compound & symmetry & functional & remark & highest Γ-point phonon frequency [cm⁻¹] \\
\hline
cubic Hf4AuS8 & F-43m, No. 216 & PBEsol & without LO-TO splitting & 398 \\
rhombohedral Mg4Cu2Zn & R-3m, No. 166 & PBEsol & without LO-TO splitting & 279 \\